First-principles data

PBE+D3(BJ) run on GeSSe in P2_1/m, monoclinic finished: mean distance from the Ge site to its 6 nearest neighbours = 2.493 Å
DFT-PBE run on MgZnSi4O10 in Amm2 finished: transverse speed of sound in a polycrystal = 4.607 km/s, elastic Debye temperature = 714.7 K
r2SCAN+D3(BJ) run on Hg4S3Te in P3m1, trigonal finished: calculated band gap = 0.00 eV
GLLB-SC run on SnGeSi2O8 in P1, triclinic, +1% isotropic strain within the (001) plane finished: calculated smallest direct gap = 5.978 eV